We ran PBEsol on AgZn$_{2}$AlSe$_{4}$ in I-42m and found that its minimum optical phonon frequency ω$_{min}$ at the Γ point (imaginary modes negative) is 44.41 cm^-1.
When a neutral Sn vacancy (site 4 of 6) in Sn6GeSi5 in P3m1 (36-atom cell) is calculated with r²SCAN, the average outward breathing displacement of the defect's nearest neighbours is -0.679 Å and the largest displacement magnitude among host-lattice atoms is 2.395 Å.
We ran PBEsol on a neutral Ni monovacancy (11-fold site) in Ni$_{8}$InSn$_{2}$ in Immm (cell size N$_{atoms}$ = 33) and found that its density of electronic states g(E) within roughly 0.4 eV on either side of the Fermi level is 0.961 states/eV per atom.
When Li substituting for Sb (site 2 of 3) in SbTe in P-3m1 (1 in 24) is calculated with vdW-DF-cx (remark: doubtful: it includes the strain energy of another functional's geometry), the energy of substitution is -1.3 eV.
We ran r²SCAN on the (100) SrMgAg surface in Pnma (7.7 Å thin film) and found that its E$_{vac}$ − E$_{F}$ is 3.3 eV.
We ran PET-OMAD-S+D3(BJ) (machine-learned potential) on CsSrBiBr$_{6}$ in P312 (remark: doubtful: it relaxed to a cell whose proportions differ from the given one's by over 8%) and found that its Hill-averaged shear modulus G$_{H}$ is 2.90 GPa, its VRH Young's modulus is 8.14 GPa, its C$_{11}$ is 22.93 GPa, its C$_{12}$ is 16.67 GPa, its C$_{13}$ is 9.92 GPa and its C$_{33}$ is 13.76 GPa.
When As substituting for O (site 6 of 7) in Zn$_{2}$SeMoO$_{7}$ in P2$_{1}$ (1/28 substitution) is calculated with PBEsol, the energy of substitution is 5.4 eV.
When NaLiRu$_{2}$O$_{6}$ in C2 is calculated with HSE06 (remark: doubtful: it includes the strain energy of another functional's geometry), the mixing energy relative to LiRuO$_{3}$ and NaRuO$_{3}$ in the C2/m structure is -11.67 meV atom⁻¹.
When La5Pb3S in P63/mcm is calculated with GAM, the density of electronic states g(E) within roughly 0.4 eV on either side of the Fermi level is 1.133 states/eV per atom.
When a neutral Sr monovacancy in SrLa$_{2}$Ag in P4mm (32-atom cell, μ$_{i}$ = μ$_{i}$(pure element)) is calculated with r²SCAN, the defect formation energy is 1.2 eV.
We ran SevenNet-l3i5 (machine-learned potential) on Fe$_{8}$CoRhPt$_{2}$ in C2/m and found that its bulk modulus is 207 GPa.
When the (010) surface of MnFe3Co2 in Cmmm (11.9 Å film) is calculated with r²SCAN, the E$_{surf}$ is 2.7 J m-2.
When Sc3Pd2AlGa3 in P-6 is calculated with MS-PBEl, the density of electronic states g(E) within roughly 0.4 eV on either side of the Fermi level is 0.381 states/eV per atom.
When the (11-20) Ta$_{2}$W$_{3}$Mo$_{4}$ surface in P-3m1 (8.9 Å thin film) is calculated with PBEsol, the E$_{vac}$ − E$_{F}$ is 4.7 eV.
When platinum(IV) selenide in Pa-3 is calculated with HSE06, the density of electronic states g(E) within roughly 0.4 eV on either side of the Fermi level is 0.470 states/eV per atom.
We ran MACE-MPA-0 (machine-learned potential) on the (100) BiSO surface in I4/mmm (7.8 Å thin film) and found that its E$_{surf}$ is 0.4 J m-2.